r2SCAN+D3(BJ) run on AsNTi₂ (R3m, no. 160), (11-20) slab, 6.3 Å slab finished: electron work function = 4.16 eV
N12 run on magnesium mercury selenide (MgHg₂Se₃) (Cm, no. 8) finished: V/N = 28.2 Å³ per atom
GAM run on Ag6ZnGa5 (C2/m) finished: electronic density of states near the Fermi level (within about 0.4 eV) = 0.309 states/eV per atom
r2SCAN+D3(BJ) run on titanium telluride (Ti₃Te₂) (I4/mmm, no. 139) finished: cell parameter a = 3.502 Å, unit cell dimension c = 17.58 Å, ρ_calc = 6.144 g/cc, mean nearest-neighbour distance = 2.802 Å, average spacing between adjacent layers = 8.789 Å
r2SCAN+rVV10+SOC run on SSeTeZn₃ (Pm, no. 6), neutral selenium vacancy (site 1 of 2), supercell size: 24 atoms, reference: pure elements finished: E_form = 3.69 eV
WC run on intermetallic PdZn₅ (Amm2, no. 38) finished: electronic density of states near the Fermi level (within about 0.4 eV) = 0.256 states/eV per atom
DFT (r2SCAN) run on barium nickel fluoride (BaNiF₄) (Cmc2₁, no. 36), (010) slab, 14.4 Å slab finished: magnetization M = 0.33 Bohr magnetons per atom
DFT (r2SCAN) run on titanium cobalt nickel silicide (TiCo₂NiSi₂) (P2₁/m, no. 11), (010) slab, 5.4 Å slab finished: electron work function = 4.69 eV